{"formula": "Ti4Ru5Si", "sg": "P4/mmm", "case": "neutral Ru vacancy (site 1 of 3), 40-atom cell", "xc": "GGA-PBEsol", "density of states within about 0.4 eV of the Fermi level [states/eV per atom]": 0.345}
{"formula": "SnCu2Au2", "sg": "P4/mbm", "case": "neutral V_{Au} defect, simulation box of 30 atoms", "xc": "GGA-PBEsol", "density of states within about 0.4 eV of the Fermi level [states/eV per atom]": 0.283}
{"formula": "Cr7VC4O4", "sg": "Cm", "xc": "GGA-PBEsol", "remark": "doubtful: the cells may be in different spin or electronic states, so their differences needn't come from the stated change", "density of states within about 0.4 eV of the Fermi level [states/eV per atom]": 0.518, "spin polarisation near the Fermi level [%]": -12.27, "largest spin moment on one atom [μB]": 1.869, "energy of mixing from V2CO and Cr2CO in the P63/mmc structure [meV/atom]": -61.08}
{"formula": "Pt3Sn2S2Se8", "sg": "P3m1", "case": "neutral Se_{i} defect, simulation box of 45 atoms", "xc": "r²SCAN", "density of states within about 0.4 eV of the Fermi level [states/eV per atom]": 0.139}
{"formula": "Ta3BaK2O9", "sg": "P-3m1", "xc": "r²SCAN+SOC", "density of states within about 0.4 eV of the Fermi level [states/eV per atom]": 0.147}
{"formula": "AlGa2Ca", "sg": "Pnma", "xc": "optPBE-vdW", "density of states within about 0.4 eV of the Fermi level [states/eV per atom]": 0.316}
{"formula": "CuPt4Nb5", "sg": "P4/mmm", "case": "neutral Pt_{Cu} defect, simulation box of 40 atoms", "xc": "r²SCAN", "density of states within about 0.4 eV of the Fermi level [states/eV per atom]": 0.663}
{"formula": "fluorite PuO2", "case": "Cl_{O} defect, substitution level 1/16", "xc": "PBEsol+U", "remark": "doubtful", "density of states within about 0.4 eV of the Fermi level [states/eV per atom]": 0.797, "spin polarisation near the Fermi level [%]": 100}